Computed values

At the PET-OMAD-S (machine-learned potential) level, CaVGe3 in P63/mmc shows a formation energy of -0.38 eV per atom. At the GGA-PBEsol level, Mg5ZnO6 in P-4m2 shows a formation energy of -2.42 eV per atom. According to GGA-PBEsol, MgYNi2Ga2 in P-3m1 has a formation energy of -0.51 eV per atom. According to LDA, CsGaBiH in P3m1 (remark: doubtful: it includes the strain energy of another functional's geometry) has a formation energy of -0.33 eV per atom. At the r²SCAN+SOC level, Pt4CuGa in C2/m (remark: doubtful: it includes the strain energy of another functional's geometry) shows a formation energy of -0.32 eV per atom. At the r²SCAN level, a sheet of TaBSe in R-3m (1 layer) (remark: doubtful: it includes the strain energy of another functional's geometry) shows a formation energy of -0.86 eV per atom. At the mBEEF level, Nb3ReSe8 in Cm (remark: doubtful: it includes the strain energy of another functional's geometry) shows a formation energy of -0.70 eV per atom. According to HSE06, Sr4RhAg in C2/c (remark: doubtful: it includes the strain energy of another functional's geometry) has a formation energy of -0.23 eV per atom. According to r²SCAN+rVV10, Ni2Zn2Ge in P-3m1 (remark: doubtful: it includes the strain energy of another functional's geometry) has a formation energy of -0.22 eV per atom. According to MACE-MPA-0 (machine-learned potential), NbW2S3TeSe2 in Cm (remark: doubtful: it includes the strain energy of another functional's geometry) has a formation energy of -0.67 eV per atom. According to MACE-MPA-0 (machine-learned potential), Mg2Cd3S3Se2 in Imm2 has a formation energy of -0.93 eV per atom. According to r²SCAN, Ba4C2N4Br2ICl in P1 has a formation energy of -1.71 eV per atom. According to HSE06, Hf3FeRh2 in P4/mmm (remark: doubtful: it includes the strain energy of another functional's geometry) has a formation energy of -0.68 eV per atom. At the HSE06 level, Mg3LuSc2N3O3 in C2/m shows a formation energy of -2.31 eV per atom. According to MS0, Mg4HfZr3Rh4Ga4 in P-43m has a formation energy of -0.61 eV per atom. At the HSE06 level, Sc2SbBi in Pbcm (remark: doubtful: it includes the strain energy of another functional's geometry) shows a formation energy of -1.01 eV per atom. At the SOGGA level, Ga6P5Sb in Cm (remark: doubtful: it includes the strain energy of another functional's geometry) shows a formation energy of -0.17 eV per atom. According to rVV10, In4SeS7 in Cm has a formation energy of -0.50 eV per atom. According to MACE-MPA-0 (machine-learned potential), AgGa2AsSe2 in I-4m2 has a formation energy of -0.40 eV per atom. According to HSE06, V11Fe in Immm (remark: doubtful: it includes the strain energy of another functional's geometry) has a formation energy of 0.04 eV per atom. At the rev-vdW-DF2 level, Bi2Sb2STe5 in P2/m shows a formation energy of -0.21 eV per atom. According to GGA-PBEsol, Ta5Nb4Pd in P4/mmm has a formation energy of -0.06 eV per atom. At the PET-OMat-S (machine-learned potential) level, Ru2Ni3Al5 in Cmmm shows a formation energy of -0.68 eV per atom. At the LDA level, La2InGe in Amm2 (remark: doubtful: it includes the strain energy of another functional's geometry) shows a formation energy of -0.67 eV per atom. At the HSE06 level, TiPdZnAl in F-43m (remark: doubtful: it includes the strain energy of another functional's geometry) shows a formation energy of -0.57 eV per atom. According to mBEEF, Fe2P2O7 in C2/m (remark: doubtful: it includes the strain energy of another functional's geometry) has a formation energy of -2.11 eV per atom. According to LDA, La4SOSe4 in Amm2 has a formation energy of -2.34 eV per atom. At the optB86b-vdW level, Hf2VPt in P4/mmm (remark: doubtful: it includes the strain energy of another functional's geometry) shows a formation energy of -0.54 eV per atom. At the r²SCAN+SOC level, Sr3Ca5 in R-3m shows a formation energy of 0.02 eV per atom. At the MACE-MPA-0 (machine-learned potential) level, WNi2 in P6/mmm shows a formation energy of -0.04 eV per atom. According to HSE06, KNaZnO2 in C2/c has a formation energy of -1.38 eV per atom. According to GGA-PBEsol, MoP in Pnma has a formation energy of -0.68 eV per atom.